DFT results

formula  system  functional  remark  surface-normal component of the infrared intensity per cell [km/mol]
hydroxylated α-Al2O3(0001) surface with 15.3 bridging OH groups per nm²  band of the Al-O stretch of OH bonded to two Al (mixed with the motion of the slab's own bonds; 2 modes per cell) at the reacting site after the step O-H* + O-HfCl3* → (O)2HfCl2* + HCl (earlier: HfCl4 binds at O-H and loses Cl as HCl), supercell cross-section 1.4 nm²  rev-vdW-DF2  not checked against measurements; the product may have lower forms; less sure, as it couples to atoms that were held  15
Si(111), with one H on each top Si atom  band of the bend of SiH bonded to three Si (6 modes per cell) at the reacting site after the step Si-H* + MoO2Cl2 → Si-MoO2Cl* + HCl, 1.2 nm² cell  GGA-PBEsol  not checked against measurements; the product may have lower forms  0.2
amorphous SiO2 with 4.1 OH per nm²  band of the symmetric Si-C stretch of CH3 bonded to Si (mixed with the motion of the slab's own bonds; one mode per cell) at the reacting site after the step O-H* + SiMe3(NMe2) → O-SiMe2(NMe2)* + CH4, 1.5 nm² cell  r2SCAN+rVV10  not checked against measurements; one small patch, and a learned potential made the glass; noisy force constants; the product may have lower forms; less sure, as it couples to atoms that were held  8.6
(0001) surface of β-Si3N4 bearing 6.0 NH2 and 6.0 NH per square nanometer  band of the wag of NH2 bonded to N (mixed with the N-N stretch of NH2 bonded to N; one mode per cell) at the reacting site after the step N-MoF5* + N2H4 → N-MoF4(NHNH2)* + HF (earlier: MoF6 binds at N-H and loses F as HF; one surface proton had also moved), supercell cross-section 1.5 nm²  rev-vdW-DF2  not checked against measurements; the product may have lower forms  170